DFT results

InTc2Zr3 (space group P4/mmm) by r2SCAN => G 60 GPa, elastic modulus (E) 157 GPa
CaCd7O8 (space group P-6m2) by HSE06 => formation energy -1.3 eV per atom